We ran DFT-r2SCAN on Zr2Ag3 [P4/nmm, #129] and found that its unscreened plasma energy of free electrons is 2.93 eV, its least unscreened plasma energy over polarisations is 2.07 eV, its lowest plasmon is 11.30 eV, its plasmonic quality −ε1/ε2 at 633 nm is 0.01, its sunlight absorbed by an opaque piece is 45 % and its daylight through a 10 nm film is 23 %.
We ran DFT-r2SCAN on Na3Hg2 [P42/mnm] and found that its unscreened plasma energy of free electrons is 3.42 eV, its least unscreened plasma energy over polarisations is 2.87 eV, its lowest plasmon is 2.65 eV, its width of clear window above plasmon is 0.00 eV, its plasmonic quality −ε1/ε2 at 633 nm is 1.7 and its sunlight absorbed by an opaque piece is 28 %.
When KRhPaS3 [Cmcm] is calculated with DFT-r2SCAN, the unscreened plasma energy of free electrons is 1.66 eV, the least unscreened plasma energy over polarisations is 0.06 eV, the lowest plasmon is 1.51 eV, the interband onset is 0.55 eV, the width of clear window above plasmon is 0.00 eV and the sunlight absorbed by an opaque piece is 68 %.
We ran DFT-r2SCAN on La3Mg3PdAu2 [P-62m, #189] and found that its unscreened plasma energy of free electrons is 3.58 eV, its least unscreened plasma energy over polarisations is 3.36 eV, its lowest plasmon is 11.24 eV, its plasmonic quality −ε1/ε2 at 633 nm is 0.49, its sunlight absorbed by an opaque piece is 37 % and its daylight through a 10 nm film is 33 %.
When Ca3Ni4As4 [Immm] is calculated with DFT-r2SCAN, the unscreened plasma energy of free electrons is 3.53 eV, the least unscreened plasma energy over polarisations is 3.17 eV, the lowest plasmon is 16.27 eV, the plasmonic quality −ε1/ε2 at 633 nm is 0.19, the sunlight absorbed by an opaque piece is 50 % and the daylight through a 10 nm film is 41 %.
When Li13In3 [Fd-3m] is calculated with DFT-r2SCAN, the unscreened plasma energy of free electrons is 2.33 eV, the lowest plasmon is 10.30 eV, the plasmonic quality −ε1/ε2 at 633 nm is 2.6, the sunlight absorbed by an opaque piece is 26 %, the daylight through a 10 nm film is 54 % and the mean interband ε2 from 800 to 2500 nm is 69.
We ran DFT-r2SCAN on TaRe3Be8 [P3m1] and found that its unscreened plasma energy of free electrons is 4.25 eV, its least unscreened plasma energy over polarisations is 3.93 eV, its lowest plasmon is 8.81 eV, its sunlight absorbed by an opaque piece is 42 %, its daylight through a 10 nm film is 21 % and its width of hyperbolic range is 0.00 eV.
We ran DFT-r2SCAN on Mg4Pt2InAl [P-6m2, #187] and found that its unscreened plasma energy of free electrons is 5.44 eV, its least unscreened plasma energy over polarisations is 3.59 eV, its lowest plasmon is 13.88 eV, its sunlight absorbed by an opaque piece is 40 %, its daylight through a 10 nm film is 25 % and its width of hyperbolic range is 0.21 eV.
When Sc2VCo3 [P6_3/mmc, #194] is calculated with DFT-r2SCAN, the unscreened plasma energy of free electrons is 2.61 eV, the least unscreened plasma energy over polarisations is 2.40 eV, the lowest plasmon is 10.38 eV, the sunlight absorbed by an opaque piece is 40 %, the daylight through a 10 nm film is 16 % and the width of hyperbolic range is 0.00 eV.
We ran DFT-r2SCAN on LaIrAuGa2 [P4/nmm, #129] and found that its unscreened plasma energy of free electrons is 4.34 eV, its least unscreened plasma energy over polarisations is 2.74 eV, its lowest plasmon is 13.18 eV, its plasmonic quality −ε1/ε2 at 633 nm is 0.40, its sunlight absorbed by an opaque piece is 37 % and its daylight through a 10 nm film is 29 %.
We ran DFT-r2SCAN on Y2MoRu3 [R-3m, #166] and found that its unscreened plasma energy of free electrons is 4.70 eV, its least unscreened plasma energy over polarisations is 4.35 eV, its lowest plasmon is 10.84 eV, its plasmonic quality −ε1/ε2 at 633 nm is 0.01, its sunlight absorbed by an opaque piece is 36 % and its daylight through a 10 nm film is 13 %.
We ran DFT-r2SCAN on Y2Co3Ru [R-3m, #166] and found that its unscreened plasma energy of free electrons is 3.47 eV, its least unscreened plasma energy over polarisations is 3.22 eV, its lowest plasmon is 9.25 eV, its sunlight absorbed by an opaque piece is 40 %, its daylight through a 10 nm film is 17 % and its width of hyperbolic range is 0.00 eV.
When Sc3Mg3Pt2Au [P-62m, #189] is calculated with DFT-r2SCAN, the unscreened plasma energy of free electrons is 3.53 eV, the least unscreened plasma energy over polarisations is 2.69 eV, the lowest plasmon is 5.13 eV, the plasmonic quality −ε1/ε2 at 633 nm is 0.48, the sunlight absorbed by an opaque piece is 36 % and the daylight through a 10 nm film is 28 %.
When La2TiIr3P4 [P-4m2, #115] is calculated with DFT-r2SCAN, the unscreened plasma energy of free electrons is 2.93 eV, the least unscreened plasma energy over polarisations is 0.65 eV, the lowest plasmon is 16.98 eV, the sunlight absorbed by an opaque piece is 51 %, the daylight through a 10 nm film is 30 % and the width of hyperbolic range is 0.00 eV.
We ran DFT-r2SCAN on Ni2ZnAl2 [P4/mbm, #127] and found that its unscreened plasma energy of free electrons is 4.92 eV, its least unscreened plasma energy over polarisations is 4.80 eV, its lowest plasmon is 16.54 eV, its plasmonic quality −ε1/ε2 at 633 nm is 0.28, its sunlight absorbed by an opaque piece is 40 % and its daylight through a 10 nm film is 20 %.
When Hf5ZrN5 [C2/m, #12] is calculated with DFT-r2SCAN, the unscreened plasma energy of free electrons is 4.13 eV, the least unscreened plasma energy over polarisations is 3.79 eV, the lowest plasmon is 19.01 eV, the plasmonic quality −ε1/ε2 at 633 nm is 0.52, the sunlight absorbed by an opaque piece is 35 % and the daylight through a 10 nm film is 29 %.